First-principles data

CsCaSb [P63/mmc]; r2SCAN+rVV10; Vzz(Ca): 6.63 10²¹ V/m²; EFG asymmetry parameter η at Ca: 0.00; highest ⁴³Ca NQR frequency: 1.40 MHz; ⁴³Ca quadrupolar coupling constant: 6.54 MHz
Ca4Bi2Te3Br2 [P-3m1]; optB86b-vdW; theoretical density: 5.05 g/cc
CaTa4O11 [P6322]; r²SCAN (remark: without LO-TO splitting); highest Γ-point phonon frequency: 904 1/cm
BiCl2 [Ccce]; r2SCAN+D4; theoretical density: 5.32 g/cc; decomposition energy (negative if stable): 63 meV per atom